First-principles data

| Compound | Symmetry | Theory | Shear modulus [GPa] | Young's modulus [GPa] |
|---|---|---|---|---|
| NdSI | P4/nmm, no. 129 | r²SCAN+rVV10 | 14 | 37 |
| intermetallic Ac₃MgIr | R3m, no. 160 | GGA-PBEsol | 18 | 48 |
| K₃SnPo₃ | P2₁/c, no. 14 | r²SCAN+rVV10 | 8 | 21 |
| TlSi9 | R-3m | r²SCAN+rVV10 | 50 | 125 |
| intermetallic Ni₆Ag₃Zn₂In₁₃ | P3m1, no. 156 | r²SCAN | 36 | 96 |
| Li6PbCd2O6 | R-3 | r²SCAN | 53 | 134 |
| sodium lithium antimonide NaLi₂Sb | Fm3̄m, no. 225 | r²SCAN | 25 | 60 |
| InNbMoO7 | P21/m | r²SCAN+rVV10 | 41 | 107 |